Within PBEsol, randomly distributed Cl_N substitutional defects in Ta2N (tantalum nitride) in P-3m1, No. 164 (c = 6.1/100 per lattice site, or 18% relative to N sites only) (remark: many defects may have changed form on relaxing; not fully relaxed) is found to have a root-mean-square displacement of the atoms from their lattice sites of 0.22 Å and a largest principal strain against the perfect crystal at equal volume (in any cell, uncertain by up to 2 points) of 1.5 %.